Formula	Space group	System	Method	Result
sapphire (aluminum oxide)	-	nitrogen substituting for oxygen paired with an aluminum vacancy (NO–VAl), spin-1/2 center with charge -1 and roughly C1 symmetry	PBEsol on HSE06 geometries	total spin population on the Al atoms 0.02 electrons; total spin population on the N atoms 0.77 electrons; total spin population on the O atoms 0.21 electrons
wurtzite AlN	P63mc	Si on N's site, charge +2, spin 3/2, about C3v symmetry	DD-PBE0 on HSE06 geometries	total spin population on the Al atoms 0.64 electrons; total spin population on the N atoms 0.92 electrons; total spin population on the Si atoms 1.45 electrons
Si (silicon)	-	aluminum interstitial defect (Al_i), +2 charge state, S = 1/2, nearly tetrahedral (Td) symmetry	DD-PBE0 on HSE06 geometries	total spin population on the Al atoms 0.21 electrons; total spin population on the Si atoms 0.79 electrons